[r²SCAN] amorphous-phase InGaZnO₄, O atom (bonded to 2 In, 1 Ga and 1 Zn; 3.62 Å from the defect) at interstitial H (charge -1; as a hydroxyl; nearest metals Zn at 2.4 Å, Ga at 2.5 Å, Ga at 2.7 Å, Zn at 2.9 Å and Zn at 2.9 Å) (remark: not checked against measurements; a learned potential made the glass; it may ionize in a larger cell; metals trap two of the electrons, and in HSE06 such forms are almost never as stable as charge +1; without the cell's charged background, about 0.2 eV higher per unit of positive charge; with the core hole its sign may differ): initial-state chemical shift of the O 1s binding energy from its mean in the defect-free film = 0.32 eV, initial-state O 1s core-level shift (CLS) from the same atom's binding energy in the pristine structure = -0.12 eV